Calculated properties

According to r2SCAN+rVV10, ZnS (wurtzite), Ca content 4.17% of cation sites (σ = 0, single SQS configuration, Zn46Ca2S48) (remark: not checked against measurements) has a clamped static relative permittivity perpendicular to the c axis of 8.19, an ε33^S (static) of 8.73, an ε∞,⊥ of 5.33 and an ε∞ (E ∥ c) of 5.44.
At the GGA-PBEsol level, ZnS (wurtzite), Mg content 16.7% of cation sites (σ = 0, single SQS configuration, Zn40Mg8S48) (remark: not checked against measurements) shows a clamped static relative permittivity perpendicular to the c axis of 8.35, an ε33^S (static) of 8.88, an ε∞,⊥ of 5.64 and an ε∞ (E ∥ c) of 5.76.